Computed values

Pt4SrSb6 in C2/c was studied in r2SCAN, where its distance between the nearest platinum and antimony atoms equals 2.61 Å and its distance between the nearest strontium and platinum atoms equals 3.17 Å.